Computed values

1. tetragonal SrCd2Ge2 in #139, (100) face, 8.9 Å slab: HISS electronic DOS in a window of about ±0.2 eV centered on the Fermi energy 0.299 states/eV per atom
2. triclinic Ta3WS6Te2 in #1, neutral vacant S site (site 5 of 6), relative to the pure elements, supercell of 24 atoms: HSE06+D3(BJ) (remark: doubtful: it includes the strain energy of another functional's geometry) formation enthalpy 4.28 eV
3. Cs2NaYbCl6 in Fm-3m: HSE06 electronic DOS in a window of about ±0.4 eV centered on the Fermi energy 1.010 states/eV per atom
4. Nb3Pd in Cmmm, (010) surface, 8.7 Å film: r2SCAN workfunction 4.33 eV
5. Pb5SnS4Se2 in P-3m1, (10-10) surface, 10.9 Å film: HSE06 (remark: doubtful: it includes the strain energy of another functional's geometry) surface formation energy 0.31 J/m²
6. hexagonal Ag3Te in #194, (0001) face, 4.7 Å slab: r2SCAN surface formation energy 0.66 J/m²
7. tetragonal Co3CuAl4 in #123, (110) face, 4.0 Å slab: PBEsol workfunction 4.80 eV
8. monoclinic InSe2 in #12, ultrathin sheet, 2-layer-thick film: r2SCAN+D3(BJ) conduction band minimum below the vacuum level 5.12 eV
9. monoclinic Cd6SSe2Te3 in #8, Cd-site Hg (site 5 of 6), 1 of 18 replaced: HSE06 (remark: doubtful: it includes the strain energy of another functional's geometry) energy of substitution 0.99 eV
10. tetragonal Sr4SbP2 in #122, Sb-site As, 1 of 4 replaced: MS1 (remark: doubtful: it includes the strain energy of another functional's geometry) energy of substitution -0.45 eV
11. orthorhombic BaCu3O4 in #65: PBEsol+DMFT largest screened d-shell local moment in the paramagnetic phase 0.447 μ_B, largest instantaneous d-shell magnetic moment 0.905 μ_B
12. rhombohedral Cu3TaS3Te in #160, Cu-site Zn, 1 of 12 replaced: HSE06 calculated largest energy gap near the Fermi level 2.009 eV, calculated HOMO-LUMO energy gap ΔE_HL 0.000 eV
13. trigonal Be3HgZn2Te6 in #156, neutral vacant Te site (next to 3 Be and 1 Hg), supercell of 36 atoms: r2SCAN (remark: doubtful) cell spin magnetic moment 0.446 μ_B, maximum spin magnetic moment on a single atom 0.041 μ_B
14. trigonal LaGaGe in #156: HSE06 calculated HOMO-LUMO energy gap ΔE_HL 0.000 eV
15. triclinic SnPt4S10 in #2, Pt-site Rh (site 2 of 2), 1 of 8 replaced: N12 (remark: doubtful: it includes the strain energy of another functional's geometry) energy of substitution 0.52 eV
16. rhombohedral KMg2Cd2As3 in #166, (11-20) face, 4.4 Å slab: HSE06 surface formation energy 0.44 J/m²